We ran HSE06 on CeScSi (space group I4/mmm) (-1% biaxial strain in the (001) plane) and found that its calculated band gap is 0.00 eV. We ran HSE06 on Mg3Pd2CuGa3 (space group P-62m) and found that its DOS within ~0.2 eV of EF is 0.300 states/eV per atom. We ran PBEsol+D3(BJ) on cinnabar (mercuric sulfide) (space group P3₂21) and found that its calculated lowest direct bandgap is 1.385 eV. Experiment gives it a band gap of 2.1 eV (cinnabar (alpha), direct). When BaPdAg₂ (space group R3̄m) is calculated with r2SCAN+SOC, the DOS within ~0.2 eV of EF is 0.444 states/eV per atom and the mean Fermi speed is 6.009 10⁵ m/s. When CaAg (space group Cmcm) is calculated with r2SCAN (remark: without LO-TO splitting), the highest optical phonon frequency at Γ is 178 cm^-1. When Hf₂CuC (space group P6₃/mmc) is calculated with MS-B86bl, the V/N is 15.2 A^3/atom. When Cu2Ga2STe3 (space group C2) (+2% biaxial strain in the (001) plane) is calculated with r2SCAN+SOC, the calculated lowest direct bandgap is 0.513 eV. We ran r2SCAN on Y₂Se₃ (yttrium sesquiselenide) (space group R3̄c) and found that its electron band mass is 0.88 m0. We ran HSE06 on Na₂ThAs₂ (space group P3̄m1) (-1.2% biaxial strain in the (11-20) plane) and found that its calculated band gap is 1.75 eV. When Sc₂CS (space group R3m) (+1% biaxial strain in the (0001) plane) is calculated with r2SCAN, the elastic strain energy is 2.813 meV/atom and the ⟨σ∥⟩ (tension positive) is 3.013 GPa. We ran HSE06 on AlB2-type calcium disilicide (at 5 GPa) and found that its lowest optical-branch frequency at the BZ center (negative for an imaginary mode) is -42.43 cm^-1. When Zr₃V₂CN₄ (space group P3m1) is calculated with HLE17, the DOS within ~0.2 eV of EF is 0.290 states/eV per atom, the degree of spin polarisation around EF is 2.80 % and the maximum atom-resolved spin moment is 0.974 μ_B. When ScLaPt₂Al₂ (space group P3̄m1) is calculated with SevenNet-l3i5 (machine-learned potential) (remark: without LO-TO splitting), the highest optical phonon frequency at Γ is 278 cm^-1. We ran HSE06 on Ta₅Mo₃ (space group P4/mmm) (remark: without LO-TO splitting) and found that its highest optical phonon frequency at Γ is 242 cm^-1. When AuAg₂Sn (space group I4̄m2) is calculated with HSE06, the calculated band gap is 0.00 eV. We ran PET-MAD-S 1.6 (machine-learned potential) on Fr₂NbSeI₃Cl₂ (space group Cm) and found that its ω_max(Γ) of the simulation cell is 344.7 cm^-1 and its enthalpy of mixing ΔH_mix from the I4mm end members Fr₂NbSeCl₅ and Fr₂NbSeI₅ is 17.20 meV/atom. When K2PdSe2 (space group Immm) is calculated with r2SCAN, the calculated lowest direct bandgap is 1.527 eV. When In₃AlP₃Bi (space group Cm) is calculated with GAM, the VRH shear modulus G is 26.55 GPa, the Hill-averaged Young's modulus is 67.13 GPa, the ν (Hill average) is 0.264, the isotropic aggregate VP is 4.084 km/s, the shear sound speed (polycrystalline) is 2.312 km/s and the elastic Debye temperature θD is 251.7 K. When LaMnSbO₆ (space group P312) is calculated with MACE-MPA-0 (machine-learned potential), the lowest optical-branch frequency at the BZ center (negative for an imaginary mode) is 107.9 cm^-1. We ran r2SCAN+D3(BJ)-ATM on NaLiSn₂Br₆ (space group R3) and found that its lowest optical-branch frequency at the BZ center (negative for an imaginary mode) is 39.00 cm^-1, its average high-frequency dielectric constant is 4.128, its n_avg (long-wavelength limit, mean over directions) is 2.032 and its birefringence n∥ − n⊥ relative to the optic axis is -0.014. We ran LDA on RaZrO₃ (space group Pm3̄m) and found that its static dielectric constant ε0 is 45.8. When CsMg₄PAs₂ (space group P4/mmm) (+2% biaxial strain in the (100) plane) is calculated with LDA (remark: without LO-TO splitting), the highest optical phonon frequency at Γ is 318 cm^-1. We ran vdW-DF3-opt2 on Sn₂HfS₂Se₄ (space group P3m1) and found that its hole effective mass mh* harmonically averaged over directions is 0.600 m0. When BaSrPdGa (space group R3m) (at 2 GPa) is calculated with LDA, the V/N is 30.3 A^3/atom.